Computed values

a GaNb gate electrode on HfO₂ was studied in r2SCAN (remark: a learned potential made the glass), where its work function Φ of the detached electrode equals 4.22 eV and its unrelaxed work of separation equals 1.23 J/m2.
a Hf₃Ru gate electrode on HfSiO₄ was studied in r2SCAN (remark: a learned potential made the glass), where its work function Φ of the detached electrode equals 3.36 eV and its unrelaxed work of separation equals 2.96 J/m2.
an IrNi gate electrode on Al₂O₃ was studied in r2SCAN (remark: a learned potential made the glass), where its work function Φ of the detached electrode equals 4.72 eV and its unrelaxed work of separation equals 1.60 J/m2.
BiCo on amorphous ZrO2 was studied in r2SCAN (remark: a learned potential made the glass), where its work function Φ of the detached electrode equals 3.98 eV and its unrelaxed work of separation equals 0.169 J/m2.